Computed values

bare α-Al2O3(0001), surface O atom (bonded to 3 Al; 0.1 Å below the surface's top heavy atom; one of 21 alike) / PBEsol ΔSCF on r2SCAN+rVV10 geometries / binding energy Eb of the oxygen 1s level with respect to the vacuum level on a scale anchored to one measured peak: 535.60 eV / oxygen 1s core-electron binding energy shift (ΔCEBE) from the same level in the substrate: 0.14 eV
OH-terminated amorphous SiO2 (4.1 OH nm⁻²), surface O atom (bonded to Si, and to Si of the adsorbate; 0.4 Å below the adsorbate-free surface's top heavy atom) beside the adsorbed product of the step O-H* + SiH(NMe2)3 → O-SiH(NMe2)2* + HNMe2, coverage = 0.69/nm2 / r2SCAN ΔSCF on r2SCAN+rVV10 geometries (remark: its lab check passed, but had no case like this; one small patch, and a learned potential made the glass; the surface is metastable, as it has a lower form; the product may have lower forms) / O 1s core ionization energy (relative to the vacuum level of the surface with no adsorbate, calibrated using one experimental peak): 538.03 eV / oxygen 1s core-electron binding energy shift (ΔCEBE) from the same level in the substrate: -0.18 eV / initial-state contribution to the substrate-referenced oxygen 1s binding-energy shift: -0.17 eV / final-state contribution to the O 1s core-level shift relative to the substrate peak: -0.01 eV
OH-terminated amorphous HfO2 (6.7 OH nm⁻²), O atom (bonded to Mo; accepting an H bond from O) of intact adsorbed MoO2Cl2, coverage = 0.84/nm2 / r2SCAN ΔSCF on r2SCAN+rVV10 geometries (remark: its lab check passed, but had no case like this; one small patch, and a learned potential made the glass; less sure, as electrons probably drifted into a level that the hole pulls down) / O 1s core ionization energy (relative to the vacuum level of the surface with no adsorbate, calibrated using one experimental peak): 535.66 eV / oxygen 1s core-electron binding energy shift (ΔCEBE) from the same level in the substrate: 1.31 eV / final-state contribution to the O 1s core-level shift relative to the substrate peak: -0.37 eV